Ni<sub>3</sub>Cr (Pmmm), under biaxial strain of +1% in the (001) plane | DFT (PBEsol) | mean Fermi velocity 2.441 10⁵ m/s | largest spin moment on one atom 0.000 μB | energy relative to the unstrained cell 2.753 meV/atom | mean in-plane stress, positive in tension 4.721 GPa
RuIr (P-3m1), -3% biaxial strain in the (0001) plane | WC | mean Fermi velocity 5.335 10⁵ m/s
omega-phase Ti, +1% [0001] uniaxial strain, lateral dimensions fixed | WC | mean Fermi velocity 2.204 10⁵ m/s
Ti<sub>3</sub>Si (Fm-3m) | DFT (LDA) | mean Fermi velocity 1.898 10⁵ m/s
PtNi<sub>2</sub>Ti (P4/mmm), +3% biaxial strain in (001), no Poisson relaxation | N12 | mean Fermi velocity 1.569 10⁵ m/s | energy relative to the unstrained cell 29.91 meV/atom | mean in-plane stress, positive in tension 12.48 GPa
GaSr<sub>3</sub> (P4/mmm) | HSE12s (remark: doubtful) | mean Fermi velocity 3.849 10⁵ m/s
CdPd (Pm-3m), at the lattice parameters of PdIn | MVS (remark: doubtful) | mean Fermi velocity 8.164 10⁵ m/s
InPd (Cmcm) | DFT (r2SCAN) (remark: doubtful) | mean Fermi velocity 9.501 10⁵ m/s